DFT results

compound  space group  theory  energy separation between the two highest valence bands [eV]
AgBiGe2S6  C2/c  r²SCAN  0.11
monoclinic C$_{12}$H$_{22}$O$_2$  P2$_1$  r2SCAN+rVV10  0.00
triclinic C$_{19}$H$_{12}$ClF$_3$O$_3$  P$\bar{1}$  r2SCAN+rVV10  0.19
orthorhombic iodyl fluoride  P2$_1$2$_1$2$_1$  r2SCAN+rVV10  0.00
cubic Hg$_3$Se$_2$Cl$_2$  I2$_1$3  r2SCAN+rVV10  0.00
triclinic Ca$_5$Mo$_2$N$_7$  P$\bar{1}$  r²SCAN  1.28
NH4NbO(C2O4)2·4H2O  P21/m  r2SCAN+rVV10  0.00
monoclinic Cs$_3$LaDy$_2$Se$_6$  C2/m  r2SCAN+rVV10  0.00
orthorhombic CsNa$_5$Se$_3$  Cmcm  r2SCAN+rVV10  0.00
rhombohedral FrBiSe$_2$  R$\bar{3}$m  r2SCAN+rVV10  0.42
triclinic C$_{10}$H$_5$ClO$_3$  P$\bar{1}$  r2SCAN+rVV10  0.25
monoclinic C$_{14}$H$_{12}$BrNO  P2$_1$  r2SCAN+rVV10  0.00
SrZnO2  I-42d  r²SCAN  0.73
monoclinic Rb$_2$BaHg$_2$S$_4$  C2/m  r2SCAN+rVV10  0.00
trigonal Li$_6$HfTi$_2$N$_6$  P$\bar{3}$  r²SCAN  0.00
orthorhombic CsCuHfS$_3$  Cmcm  r²SCAN  0.31
rhombohedral Tl$_2$AtBr  R$\bar{3}$m  r2SCAN+rVV10  0.90
orthorhombic CsSiBO$_4$  Pna2$_1$  r²SCAN  0.00
monoclinic AgZnAsS$_3$  Cc  r²SCAN  0.04
C7H8S  P21/c  r2SCAN+rVV10  0.00
tetragonal CaBi$_2$F$_8$  I4/mmm  r²SCAN  0.00
triclinic C$_6$H$_5$Cl$_3$Se  P$\bar{1}$  r2SCAN+rVV10  0.01
C10H12AgN7O3  P-1  r2SCAN+rVV10  0.07
InAgGeS4  #82  r²SCAN  0.14